Simulation summary

Task: estimate the optB88-vdW result for monoclinic gallium antimonate in C2/m.
Answer: conduction-band effective mass 0.24 mₑ

Q: What does PET-OMAD-S (machine-learned potential) give for tetragonal MoPdV in P4/nmm?
A: The formation energy per atom is -0.17 eV/atom.

Task: estimate the r²SCAN result for trigonal AlAs6In5 in P-31m.
Answer: N(E) within ~0.4 eV of EF 0.377 states/eV per atom, frequency of the highest optical mode at Γ in the computed cell 203.0 1/cm and mixing enthalpy with respect to P63/mmc AlAs and P63/mmc InAs 25.90 meV per atom

Task: estimate the SCAN result for hexagonal Ge2Nb3SiW3 in P-62m.
Answer: N(E) within ~0.2 eV of EF 0.324 states/eV per atom

Task: estimate the r²SCAN result for tetragonal BrI4K5 in I4/mmm.
Answer: formation energy per atom -1.87 eV/atom

Q: What does PBEsol give for monoclinic Ag2BeSe2SnTe2 in C2?
A: The mean atomic volume is 26.5 A^3/atom.

Task: estimate the PET-OMat-S (machine-learned potential) result for Co2GaGe2 in P-3m1.
Answer: C44 49.79 GPa, polycrystalline Poisson's ratio ν (Hill average) 0.324, longitudinal wave velocity of the polycrystalline aggregate 5.091 km/s, S-wave velocity of the polycrystalline material 2.599 km/s and Debye temperature from elastic wave velocities 360.6 K

Q: What does LDA give for RhCuAl6 in Fm-3m?
A: The lowest optical phonon frequency at Γ (imaginary shown as negative) is 76.05 1/cm.

Q: What does HSE06 give for Cs2TlInI4 in P2/m?
A: The ρ is 4.396 g/cc, the mean distance to the closest neighbouring atom is 3.660 angstrom, the lattice parameter a is 9.108 angstrom, the b lattice parameter is 5.260 angstrom, the cell length c is 9.135 angstrom and the conventional unit-cell parameter β is 109.4 °.

Task: estimate the PBEsol result for rhombohedral BiCl6Li2Rb in R-3.
Answer: average high-frequency dielectric constant 2.914, isotropically averaged refractive index n(λ → ∞) 1.707 and birefringence (ne − no) -0.189

Q: What does PBEsol give for tetragonal BaLaO4Ru in I4mm?
A: The formation energy per atom is -2.36 eV/atom.

Q: What does EAM (force field) give for MgTi5 in P-6m2 (at 10 GPa) (remark: without LO-TO splitting)?
A: The highest phonon wavenumber at q = 0 (without LO–TO splitting) is 363 1/cm.

Q: What does HSEsol give for monoclinic Ag2MgS2Se2Si in Pc (remark: doubtful: it includes the strain energy of another functional's geometry)?
A: The mixing enthalpy with respect to Pmn21 MgAg2SiSe4 and Pmn21 MgAg2SiS4 is 4.445 meV per atom.

Task: estimate the HSE06 result for orthorhombic As2BaCu4 in Cmmm (remark: without LO-TO splitting).
Answer: highest phonon wavenumber at q = 0 (without LO–TO splitting) 246 1/cm

Q: What does PBEsol give for rhombohedral FeTa2Zn3 in R-3m (remark: not the ground state)?
A: The N(E) within ~0.4 eV of EF is 0.884 states/eV per atom, the modulus of rigidity (Hill average) is 97.56 GPa, the E_VRH is 246.7 GPa, the C11 is 294.0 GPa, the C12 is 108.4 GPa and the C13 is 115.6 GPa.

Q: What does LDA give for cubic BeS4Zn3 in P-43m?
A: The theoretical bandgap is 2.84 eV.

Q: What does MS0 give for cubic Br6Cs2MnSr in Fm-3m?
A: The formation energy per atom is -1.88 eV/atom.

Q: What does PBEsol give for hexagonal AlIrTi in P-62m (remark: doubtful)?
A: The room-temperature resistivity is 108.2 uOhm cm.

Task: estimate the PET-OMat-S (machine-learned potential) result for tetragonal Al3MoRu4 in P4/mmm.
Answer: mean atomic volume 13.9 A^3/atom

Q: What does r²SCAN give for tetragonal CuV in P4/mmm?
A: The ρ is 7.762 g/cc and the mean bond length between the Cu site and its 12 nearest neighbours is 2.600 angstrom.

Task: estimate the LDA result for trigonal BaCl6RbSb in P312 (remark: doubtful: it relaxed to a cell whose proportions differ from the given one's by over 8%).
Answer: Debye temperature from elastic wave velocities 125.7 K

Q: What does r²SCAN give for orthorhombic MgO6Si2Zn in I222?
A: The conduction-band effective mass is 0.49 mₑ.

Task: estimate the r²SCAN result for chalcopyrite AgAlS2 in I-42d (+2% uniaxial strain along [001], other dimensions held).
Answer: low-frequency dielectric constant 7.8

Q: What does PBEsol give for monoclinic AlCdCuTe3 in Cm?
A: The theoretical minimum direct band gap is 0.553 eV.